First-principles data

aluminum niobium oxide AlNbO4 (P2/c)
functional: PBEsol
bulk modulus: 211 GPa

magnesium hafnium carbide MgHf2C (R-3m)
functional: PBEsol
bulk modulus: 101 GPa